DFT results

[r2SCAN+rVV10] bare Pd(111), surface Pd atom (bonded to H and 9 Pd; level with the adsorbate-free surface's top heavy atom; one of 6 alike) beside reacted trisilylamine (split into H6NSi3 (on Pd) and 3 × H (on Pd)), coverage 0.95 per nm² (remark: other products may be lower): Pd-H bond distance = 1.77 angstrom, d_min(Pd–Pd) = 2.70 angstrom, upper end of the Pd–Pd bond-length range = 2.80 angstrom